Calculated properties

| compound | space group | system | method | maximum site-projected spin moment [μB] |
|---|---|---|---|---|
| orthorhombic Ti2NbHfO8 | No. 65 | - | PBE | 0.257 |
| MnP2GeS6 | - | 2D sheet, on the lattice of MnP2GeSe6 | PBEsol | 4.157 |
| orthorhombic Ga9Zn2MnCa2 | No. 21 | - | PBE | 3.310 |
| monoclinic NiMnCsF5 | No. 15 | - | PBE+U | 4.660 |